Calculated properties

According to r²SCAN, Al2 Co1 Ti1 in Cmcm has an electronic DOS at the Fermi energy of 0.53 per eV per atom.
At the r²SCAN level, Al1 Y2 Zn2 in Immm shows an electronic DOS at the Fermi energy of 0.77 per eV per atom.